Simulation summary

Ta3NbS8 [Pmm2], Cl substituting for S (site 1 of 4), 1 in 16 by PET-OMAD-S (machine-learned potential) (remark: doubtful: it includes the strain energy of another functional's geometry) -> ΔE$_{sub}$ -0.7 eV
ordered CdS$_{0.5}$Se$_{0.5}$ [R3m], N substituting for S, 1-in-7 replacement by SevenNet-0 (machine-learned potential) -> ΔE$_{sub}$ 3.2 eV
MoNbSSe$_{3}$ [P3m1], As substituting for Se (site 1 of 3), 1-in-12 replacement by PET-MAD-S 1.6 (machine-learned potential) (remark: doubtful: it includes the strain energy of another functional's geometry) -> ΔE$_{sub}$ 1.2 eV
A15 Zr3Sn [Pm-3n], Y substituting for Zr, 1 in 24 by MACE-MPA-0 (machine-learned potential) -> ΔE$_{sub}$ 0.4 eV
ordered Nb$_{3}$Al$_{0.5}$Ga$_{0.5}$ [Pm$\bar{3}$], Pb substituting for Ga, 1-in-4 replacement by r2SCAN -> ΔE$_{sub}$ 1.1 eV
SnPbSSe [R3m], In substituting for Sn, 1-in-7 replacement by PBEsol -> ΔE$_{sub}$ 0.3 eV
SnGe3Si2N8 [Pm], Sb substituting for Si (site 1 of 2), 1 in 4 by PBEsol -> ΔE$_{sub}$ 4.9 eV
theta-Ga$_{2}$Cu [P4/mmm], Pb substituting for Ga, 1-in-16 replacement by PBEsol -> ΔE$_{sub}$ 0.9 eV